1. InGaZnO4 in the amorphous phase, Zn atom (neighbours O at 1.86, 1.92 and 2.14 Å; H at 1.70 Å; nearest metal In at 2.97 Å; 1.7 Å from the defect) at an O vacancy holding one H (charge +1; as H on metal; the missing O was bonded to 1 In and 3 Zn; nearest metals Zn at 1.8 Å, Zn at 2.0 Å, In at 2.2 Å, Zn at 2.6 Å and Ga at 3.3 Å): r2SCAN ΔSCF (remark: not checked against measurements; a learned potential made the glass; without the cell's charged background, about 0.2 eV higher per unit of positive charge) Zn 2p binding energy relative to the average for zinc in the defect-free film 0.30 eV